Ti8C5 (R-3m, no. 166) | TPSS | density of states within about 0.4 eV of the Fermi level 0.497 states/eV per atom
InAl2P2As(010) surface (Imm2, no. 44), film thickness 12.0 Å | DFT (PBEsol) | mean distance to the nearest neighbour 2.402 Å | distance between the film's outermost nuclei 10.67 Å | shortest distance between two atoms 2.350 Å
BaSi, film, in (100) orientation,, t ≈ 7 Å, outermost Ba atoms replaced with Ca | vdW-DF-cx | calculated band gap 0.00 eV
ordered CuI0.75Br0.25 (P-43m, no. 215) | DFT (PBEsol) | birefringence (extraordinary less ordinary index) 0.000